Simulation summary

| compound | space group | method | net magnetization [Bohr magnetons per atom] |
|---|---|---|---|
| Mn4CrO8 | C2/m, monoclinic | r2SCAN+U | 0.00 |
| Sc2Ti2BiSb | I4mm, tetragonal | r2SCAN | 0.00 |
| Sr5Fe4MoO15 | C2/m, monoclinic | r2SCAN+U | 0.32 |
| Nb5Rh6Sn | Cmmm | r2SCAN | 0.00 |
| Cs2VI2Cl4 | Immm, orthorhombic | r2SCAN+U+rVV10 | 0.11 |
| BaSr2InO | P4/mmm | r2SCAN+rVV10 | 0.00 |
| Ti3VCo2 | P4/mmm, tetragonal | r2SCAN | 0.08 |
| VSe3 | P2_1/m, monoclinic | r2SCAN+rVV10 | 0.00 |